Calculated properties

CaAg6Pb2 in P4/mmm / MACE-MPA-0 (machine-learned potential) / stiffness matrix element C44: 20.45 GPa / ν (Hill average): 0.379
PtFe7 in I4/mmm / EAM (force field) / stiffness matrix element C44: 128.0 GPa / ν (Hill average): 0.311 / polycrystalline longitudinal elastic wave velocity vl: 5.536 km/s / aggregate shear-wave velocity VS: 2.901 km/s / θD from elastic constants: 427.3 K
GaAl2Bi3 in P3m1 / GGA-PBEsol / stiffness matrix element C44: 16.57 GPa / ν (Hill average): 0.285 / polycrystalline longitudinal elastic wave velocity vl: 3.335 km/s / aggregate shear-wave velocity VS: 1.828 km/s / θD from elastic constants: 191.4 K
Sn2La4O in I4/mmm / MACE-MPA-0 (machine-learned potential) / stiffness matrix element C44: 20.23 GPa / ν (Hill average): 0.283 / polycrystalline longitudinal elastic wave velocity vl: 3.671 km/s / aggregate shear-wave velocity VS: 2.019 km/s / θD from elastic constants: 216.3 K
TiV2Mn in Fm-3m / r²SCAN (remark: doubtful: a missing or small moment may come from starting with too little spin, or none) / stiffness matrix element C44: 26.08 GPa
ZrMo2CrN4 in P3m1 / MACE-MPA-0 (machine-learned potential) / stiffness matrix element C44: 137.3 GPa / ν (Hill average): 0.301 / polycrystalline longitudinal elastic wave velocity vl: 7.759 km/s / aggregate shear-wave velocity VS: 4.139 km/s / θD from elastic constants: 632.7 K
TlAgTe2 in I-42d / r²SCAN / stiffness matrix element C44: 17.88 GPa / ν (Hill average): 0.352 / polycrystalline longitudinal elastic wave velocity vl: 2.856 km/s / aggregate shear-wave velocity VS: 1.363 km/s / θD from elastic constants: 139.2 K
Bi2TiHf3As2 in P3m1 / PET-OMAD-S (machine-learned potential) / stiffness matrix element C44: 97.20 GPa / ν (Hill average): 0.279 / polycrystalline longitudinal elastic wave velocity vl: 4.004 km/s / aggregate shear-wave velocity VS: 2.219 km/s / θD from elastic constants: 265.6 K
NiCu7 in I4/mmm / GFN1-xTB (tight binding) / stiffness matrix element C44: 25.88 GPa / ν (Hill average): 0.384 / polycrystalline longitudinal elastic wave velocity vl: 3.598 km/s / aggregate shear-wave velocity VS: 1.562 km/s / θD from elastic constants: 219.9 K
Ga3In5Te4Se4 in P3m1 / MACE-MPA-0+D3(BJ) (machine-learned potential) / stiffness matrix element C44: 8.01 GPa / ν (Hill average): 0.280
Ni3YSi2 in P6/mmm / MACE-MPA-0 (machine-learned potential) / stiffness matrix element C44: 94.59 GPa / ν (Hill average): 0.248 / polycrystalline longitudinal elastic wave velocity vl: 6.376 km/s / aggregate shear-wave velocity VS: 3.689 km/s / θD from elastic constants: 504.8 K
NiCo4Ti in F-43m / r²SCAN (remark: doubtful) / stiffness matrix element C44: 87.07 GPa / largest local spin magnetic moment μ_spin: 1.804 Bohr magnetons / ν (Hill average): 0.323 / polycrystalline longitudinal elastic wave velocity vl: 6.068 km/s / aggregate shear-wave velocity VS: 3.101 km/s / θD from elastic constants: 454.3 K
CaCdSn in P63/mmc / SevenNet-0 (machine-learned potential) / stiffness matrix element C44: 12.82 GPa / ν (Hill average): 0.350 / polycrystalline longitudinal elastic wave velocity vl: 2.947 km/s / aggregate shear-wave velocity VS: 1.415 km/s / θD from elastic constants: 158.3 K
Pd9AlSn2 in P4/mmm / MACE-MPA-0 (machine-learned potential) / stiffness matrix element C44: 72.62 GPa / ν (Hill average): 0.331 / polycrystalline longitudinal elastic wave velocity vl: 4.605 km/s / aggregate shear-wave velocity VS: 2.313 km/s / θD from elastic constants: 305.4 K
ReNb4 in I4/m / PET-OMat-S (machine-learned potential) / stiffness matrix element C44: 41.21 GPa / ν (Hill average): 0.382 / polycrystalline longitudinal elastic wave velocity vl: 5.060 km/s / aggregate shear-wave velocity VS: 2.209 km/s / θD from elastic constants: 285.9 K
WAlInO6 in P-31c / PET-MAD-S 1.6 (machine-learned potential) / stiffness matrix element C44: 71.86 GPa / ν (Hill average): 0.297 / polycrystalline longitudinal elastic wave velocity vl: 6.445 km/s / aggregate shear-wave velocity VS: 3.462 km/s / θD from elastic constants: 517.9 K